Calculated properties

Task: estimate the r2SCAN result for ZB Al₀.₇₅Sc₀.₂₅N containing 8.33% lanthanum (cation basis) (zero stress, one Al₃₂Sc₁₂La₄N₄₈ special quasirandom structure (SQS)) (remark: not checked against measurements).
Answer: lattice constant a 4.590 Å

Task: estimate the HSE06 ΔSCF on r2SCAN geometries result for a Ga atom (with a share of the trapped electrons; neighbours O at 1.79, 1.85, 1.87 and 1.93 Å; nearest metal In at 3.05 Å; 2.28 Å from the defect) at an O vacancy (charge 0; the missing O was bonded to 2 In, 1 Ga and 1 Zn; nearest metals Zn at 1.8 Å, In at 1.8 Å, Ga at 2.3 Å, In at 2.6 Å and Zn at 3.3 Å) in amorphous In-Ga-Zn oxide (In:Ga:Zn = 1:3:6) (remark: not checked against measurements; a learned potential made the glass; it may ionize in a larger cell).
Answer: core-level Ga 2p binding-energy shift (relative to its element's mean in the defect-free film) -0.22 eV

Task: estimate the dielectric-dependent range-separated hybrid r2SCAN result for silicon–nitrogen-vacancy complex, with silicon on the boron sublattice, in a free-standing hexagonal BN monolayer (remark: the conduction band edge is a weakly bound state; a charge is only barely stable; such values missed their lab check).
Answer: transition level below conduction band (+2/+1) 7.67 eV

Q: What does r2SCAN give for a Zn atom (neighbours O at 1.90, 1.90 and 1.94 Å; nearest metal Zn at 2.97 Å; 2.58 Å from the defect) at an O vacancy (charge +2; the missing O was bonded to 2 Ga and 1 Zn; nearest metals Zn at 2.6 Å, Ga at 2.9 Å, Ga at 3.0 Å, Ga at 3.1 Å and Ga at 3.2 Å) in amorphous gallium zinc oxide with an atomic Ga:Zn ratio of 2:1 (remark: such values missed their lab check; a learned potential made the glass)?
A: The quadrupole coupling C_Q of ⁶⁷Zn is 46.8 MHz and the field-gradient asymmetry η is 0.09.

Q: What does r2SCAN ΔSCF on HSE06 geometries give for an O atom (bonded to 1 Ga at 1.88 Å, 2 Zn at 1.95 to 2.05 Å and 1 In at 2.31 Å; 5.3 Å from the defect's centre; 6.9 Å into the amorphous In3GaZn2O8 from the interface) at an O vacancy with added 2 F (charge 0; 6.6 Å into the amorphous In3GaZn2O8 from the interface) in a stack of a-Al₂O₃-coated a-In₃GaZn₂O₈ (remark: atoms' shifts narrowly missed their lab check; one small model of the interface; includes a wider rearrangement of the stack)?
A: The core-level O 1s binding-energy shift (relative to the mean line inside the amorphous In3GaZn2O8 without the defect) is 1.15 eV.

Q: What does rev-vdW-DF2 with HSE06 band edges give for substitutional gadolinium on the indium site (GdIn) in zinc indium gallium oxide (ZnInGaO₄) (R3m) (chemical potentials referenced to the elemental phases) (remark: the guest's 4f shell is frozen; not checked against measurements)?
A: The formation energy with Fermi level in mid gap is -4.16 eV and the most stable charge with Fermi level in mid gap is 0.00 e.

Task: estimate the r2SCAN+rVV10 result for the 4-cation-layer rutile (P42/mnm) TiO₂(110) slab in vacuum (bare surfaces) (remark: the same calculation in HSE06 missed its lab check; the k-mesh can miss a band edge).
Answer: ionisation energy (from the bulk band edge, mean of both faces) 7.47 eV

Task: estimate the r2SCAN+rVV10 result for the reaction Ru(EtCp)(dmpd) → Ru(EtCp)* + dmpd* (Ru(EtCp)(dmpd) = (2,4-dimethylpentadienyl)(ethylcyclopentadienyl)ruthenium) at a full inhibitor layer of trimethoxy(propyl)silane (bound by Si(nPr)(OMe)3 → SiC5H13O2* + CH3O*; 1.7 per nm²) on clean TiN(100) surface (1.78 nm² supercell) (remark: not checked against measurements; a structure isn't fully relaxed; from a constrained structure, not a true saddle; its electronic state is in doubt).
Answer: activation barrier (from the adsorbed state) 5.18 eV

Q: What does HISS give for a molybdenum interstitial defect (Moᵢ) in monoclinic HfO₂ (spin-polarized, total moment 0 μB at charge state 0 and 1 μB at charge state -1, not the lowest-energy structure but a metastable one at charge state 0) (remark: this method missed its lab check)?
A: The transition level above valence band (0/-1) is 5.56 eV and the transition level below conduction band (0/-1) is 1.02 eV.

Task: estimate the r2SCAN+rVV10 result for Pca2_1 ZrO₂:La with 6.25% La on the cation sublattice and 1.56% compensating plus 1.56% uncompensated V_O on the O sublattice (zero stress, one Zr₃₀La₂O₆₂ special quasirandom structure (SQS)) (remark: the gap is narrow, which makes responses unsure).
Answer: effective polar phonon frequency 293 cm-1

Task: estimate the HSE06-D3(BJ)//r2SCAN+rVV10 result for the reaction O-H* + SiH2(NEt2)2 → O-SiH2(NEt2)* + HNEt2 (first ligand exchange) on amorphous SiO2 with 4.1 OH per nm² (1.45 nm² cell) (remark: not checked against measurements; one patch of a glass that a learned potential made).
Answer: adsorption energy before reaction (negative if bound) -1.27 eV, reaction energy (from the separated reactants to the separated products) -1.24 eV and reaction energy (from the separated reactants to the separated products, at the best site found) -1.40 eV

Q: What does r2SCAN give for SiGe:Ga (F-43m, N_Ga = 7.3×10²⁰ cm⁻³, 3.12% of Si sites) (chemically ordered alloy, periodic neutral impurities, r2SCAN lattice of the undoped host) (remark: not checked against measurements)?
A: The change from spin-orbit coupling in the Fermi level's depth in the band (undoped host with as many holes in rigid bands) is 0.055 eV.

Task: estimate the r2SCAN+rVV10 result for the reaction Mg(C5H5)2(g) + NH2* → NH(MgC5H5)* + C5H6(g) (exchange with a surface group; the two bonds swap partners) at a surface In atom on otherwise bare InN(10-10) (N-H at a neighbouring site, 1.61 nm² periodic surface cell) (remark: not checked against measurements; the surface rearranged as it relaxed).
Answer: reaction energy (from the separated reactants to the separated products) -0.37 eV, reaction energy (from the separated reactants to the adsorbed products, before desorption) -1.47 eV and desorption energy of the gaseous product 1.10 eV

Q: What does r2SCAN on r2SCAN+rVV10 geometries give for the reaction Se-Se + HF → Se-F + H-Se of one molecule with one Se-Se bond in GeSe₂ glass (at one 2.31 Å bond picked as typical, with the attacked Se bonded to 1 Se and 1 Ge, and the leaving Se to 1 Se and 1 Ge at an angle of 100° to the bond) (remark: the same calculation in r2SCAN+rVV10 missed its lab check on reaction energies; a learned potential made the glass; the attacked bond doesn't fully break)?
A: The reaction energy (from the free gas and the empty glass, negative if favourable) is 1.84 eV.

Q: What does rev-vdW-DF2 give for Ru(CH₃CH(CH₂)CH₃)Cl₃* dissociation to RuCl₃* and CH₃CH(CH₂)CH₃* on Al-terminated RuAl(100)?
A: The Ru-C distance in the transition state (breaking bond) is 2.84 Å, the magnitude of the transition state's imaginary frequency (rigid slab) is 38 cm-1, the net Bader charge on the adsorbate in the transition state is -2.95 e and the zero-point correction to the forward barrier is -0.06 eV.

Q: What does scalar-relativistic CCSD(T) give for an isolated pair of neutral Mo and Lu atoms (lowest electronic state found, classical scattering by the repulsive part of the potential, by centre-of-mass energy) (remark: not checked against measurements; less sure, as one determinant describes the pair poorly)?
A: The momentum-transfer cross section (at 100 eV) is 4.70 Å², the momentum-transfer cross section (at 300 eV) is 3.13 Å², the momentum-transfer cross section (at 1000 eV) is 1.85 Å² and the momentum-transfer cross section (at 3000 eV) is 1.04 Å².

Q: What does harmonic transition-state theory on optB88-vdW//rev-vdW-DF2 give for the reaction cyclo[C(CH3)CHC(CH3)OSiO]* → SiOC(CH3)(CHC(CH3)(O))* on Rh(111) (remark: the same calculation in rev-vdW-DF2 missed its lab check on barriers)?
A: The log10 of the forward rate constant in s⁻¹ (200 °C) is 6.2, the log10 of the forward rate constant in s⁻¹ (300 °C) is 7.0, the log10 of the forward rate constant in s⁻¹ (400 °C) is 7.5 and the log10 of the backward rate constant in s⁻¹ (300 °C) is 10.3.

Task: estimate the DD-r2SCAN + one-dimensional multiphonon theory with HSE06 coupling result for substitutional tin on the silicon site (SnSi) in β-Si₃N₄ (P6₃/m) (spin state with total moment 0 μB for defect charge 0 and 1 μB for defect charge -1) (remark: one charge is never the lowest (negative U); near or past the s-wave limit, so it only shows fast capture; such values missed their lab check badly, and real capture can be far faster).
Answer: direct multiphonon capture cross-section at 300 K (electron capture at charge 0) 8.8e-14 cm²

Task: estimate the r2SCAN-D4//ωB97X-D3(BJ) result for MnCl(CO)₄ → MnCl(CO)₃ + CO (gas phase) (remark: not checked against measurements).
Answer: bond dissociation energy at 0 K 1.11 eV

Q: What does rev-vdW-DF2 give for Zn in place of one Si atom 2.7 Å below the Si-terminated hexagonal MoSi2(10-11) surface (remark: this method missed its lab check on pure metals)?
A: The substitution energy (Zn taken from solid Zn, Si returned to solid Si) is 0.85 eV and the segregation energy (from the like site 4.5 Å deep, negative if this site is favored) is -0.03 eV.

Q: What does RPBE ΔSCF on r2SCAN+rVV10 geometries give for a surface W atom (bonded to 10 W, and to 2 O of the adsorbate; 0.1 Å above the adsorbate-free surface's top heavy atom; one of 2 alike) beside reacted O3 (split into 3 × O (on W)) on bare W(110) (coverage 0.88 per nm²) (remark: its lab check passed, but had no case like this; other products may be lower)?
A: The core-level W 4f7/2 binding energy (from the Fermi level, calibrated to one measured line) is 31.61 eV and the core-level W 4f7/2 binding-energy shift (relative to the substrate's own line) is 0.22 eV.

Task: estimate the CCSD(T)//ωB97X-D3(BJ) result for the gas-phase dissociative electron attachment e⁻ + SiMe2(CF3) → SiMe2⁻ + CF3 (remark: not checked against measurements).
Answer: thermochemical threshold energy at 0 K 2.24 eV

Q: What does PBE0-D3(BJ)//ωB97X-D3(BJ) give for the reaction OsO₂(g) + e⁻ → OsO⁻(g) + O(g) (remark: not checked against measurements)?
A: The thermochemical threshold energy at 0 K is 4.33 eV.

Q: What does r2SCAN give for 4H-SiC:Ga (P63mc, [Ga] = 3.0×10²¹ cm⁻³, 6.25% of Si sites) (ordered array of neutral impurities on hexagonal (h) sites, 4 nearest-neighbor C, pure host's r2SCAN lattice, local symmetry 3m, spin-orbit coupling neglected) (remark: not checked against measurements; another form is close in energy, and other methods may prefer it; its carriers are neither clearly free nor bound)?
A: The shift on doping of the lowest level into which the conduction band edge splits is 0.042 eV, the spectral weight of the lowest level into which the conduction band edge splits is 24 %, the shift on doping of the second-lowest level into which the conduction band edge splits is 0.127 eV, the spectral weight of the second-lowest level into which the conduction band edge splits is 40 %, the shift on doping of the third-lowest level into which the conduction band edge splits is 0.408 eV and the spectral weight of the third-lowest level into which the conduction band edge splits is 24 %.

Task: estimate the LAK on r2SCAN geometries result for an In atom (neighbours O at 2.08, 2.12, 2.19, 2.21, 2.37 and 2.61 Å; nearest metal Zn at 2.96 Å; 5.15 Å from the defect) at an O vacancy (charge +1; the missing O was bonded to 3 In and 1 Zn; nearest metals In at 2.1 Å, In at 2.5 Å, Zn at 2.6 Å, In at 2.9 Å and Zn at 3.4 Å) in amorphous indium zinc oxide with an atomic In:Zn ratio of 1:1 (remark: not checked against measurements; a learned potential made the glass; it may ionize in a larger cell; the isotropic part lacks core polarization; this form is never the stable one in HSE06).
Answer: isotropic ¹¹⁵In hyperfine coupling 175 MHz, principal ¹¹⁵In hyperfine value (smallest in size) 169 MHz, principal ¹¹⁵In hyperfine value (middle in size) 170 MHz and principal ¹¹⁵In hyperfine value (largest in size) 185 MHz

Q: What does r2SCAN-D4/SMD//B3LYP-D4 give for the aqueous cleavage of the Si-O bond of Si(OH)-O at a corner of the cube Si8O12, whose other corners bear H (a cluster model of SiO2) by HF with H3O⁺ (3 further explicit waters, etchant at 1 mol/L, its parts already together, associative path) (remark: this method missed its lab check)?
A: The Gibbs energy barrier at 25 °C (largest rise from the reactants or any minimum reached first) is 86.3 kJ/mol and the log10 of the Eyring rate per bond in s⁻¹ (25 °C, 1 mol/L of preassociated etchant) is -2.3.

Q: What does ωB97M-V//ωB97X-D3(BJ) give for gaseous SnS (name: tin monosulfide)?
A: The change in the cation's energy on relaxing from the neutral's geometry is -0.29 eV and the change in the anion's energy on relaxing from the neutral's geometry is -0.12 eV.

Task: estimate the r2SCAN ΔSCF on r2SCAN+rVV10 geometries result for a surface Ti atom (bonded to 8 Si, and to F of the adsorbate; 0.1 Å above the adsorbate-free surface's top heavy atom; one of 2 alike) beside intact adsorbed BF3 on clean C54 TiSi₂(001) surface (coverage 0.64 × 10¹⁴ cm⁻²) (remark: its lab check passed, but had no case like this; the thin slab distorts; the surface is metastable, as it has a lower form; its calibration, in a metal, may not carry over).
Answer: core-level Ti 2p3/2 binding energy (from the Fermi level, calibrated to one measured line) 454.13 eV

Q: What does HSE06 ΔSCF on r2SCAN+rVV10 geometries give for a surface O atom (bonded to 4 Zn; 2.1 Å below the surface's top heavy atom; one of 6 alike) of hydroxylated wurtzite ZnO(0001) (5.6 bridging OH/nm²) (remark: the slab has an unscreened polarization field)?
A: The core-level O 1s binding energy (from the vacuum level, calibrated to one measured line) is 532.92 eV.

Q: What does ωB97M-V/SMD//B3LYP-D4 give for H₃PO₄-mediated Si–N bond cleavage in the Si(NH₂)₂F-NHSiH₃ cluster model of SiN_x in water (4 additional explicit water molecules, 1 M etchant, associative mechanism) (remark: this method missed its lab check)?
A: The Gibbs energy of the reactant complex relative to the separated reactants (25 °C) is 7.4 kJ/mol, the Gibbs energy of the first transition state relative to the separated reactants (Si-O forms, 25 °C) is 7.6 kJ/mol, the Gibbs energy of the first intermediate relative to the separated reactants (adduct, 25 °C) is -34.1 kJ/mol, the Gibbs energy of the second transition state relative to the separated reactants (2 H transfers, 25 °C) is -9.9 kJ/mol, the Gibbs energy of the second intermediate relative to the separated reactants (adduct, 25 °C) is -57.9 kJ/mol and the Gibbs energy of the third transition state relative to the separated reactants (Si-O forms, 25 °C) is -35.9 kJ/mol.

Q: What does PBE0-D3(BJ)/SMD//B3LYP-D4 with no outer waters and a literature proton hydration energy give for [CrF(H₂O)₅]²⁺(aq) ⇌ [CrF(OH)(H₂O)₄]⁺(aq) + H⁺(aq) (remark: the same calculation in ωB97M-V/SMD missed its lab check; the method's mean absolute error on like measurements is 4.1 log units)?
A: The pKa at 25 °C is 1.9.

Q: What does DD-r2SCAN give for Sr on Ga's site in wurtzite GaN (P63mc) (net spin 1 μB at charge 0 and 0 μB at charge -1) (remark: from an extrapolated curve; such barriers missed their lab check, and real ones can be far lower)?
A: The classical capture barrier from the configuration-coordinate curves (hole capture at charge -1) is 0.11 eV.